We ran DFT (PBE) on Ta2W3MoN6 (#38) and found that its calculated band gap is 0.00 eV.
When unstrained Li2O (Fm-3m) is measured, the band gap is 8.0 eV (single crystal). When Li2O (Fm-3m) (+3.6% biaxial strain in the (001) plane, other dimensions held) is calculated with r2SCAN+D3(BJ), the calculated band gap is 5.47 eV.